Compound  Space group  System  Theory  Remark  Density of states within about 0.2 eV of the Fermi level [states/eV per atom]
IrIn2O6  Pnnm  (001) surface, 13.1 Å film  r²SCAN  -  0.521
AuCu₂In₄  -  film with its surfaces parallel to the (100) planes, around 11 Å in thickness, indices relative to the ordered structure's axes, outermost In exchanged for Ag  optB88-vdW  doubtful  0.439